First-principles data

## rhombohedral CoAg3Al3 (R3m)
MACE-MPA-0 (machine-learned potential) results
remark: without LO-TO splitting
ω_max(Γ): 255 1/cm

## orthorhombic Hf3TiIn (Cmcm)
r2SCAN results
electronic density of states near the Fermi level (within about 0.2 eV): 0.866 states/eV per atom

## Pt2Cu, (0001) film, about 13 Å thick
HSE06 results
vacuum work function: 5.72 eV

## Ti12C3ON2 (Cmm2)
PBEsol results
cell volume per atom: 12.4 A^3/atom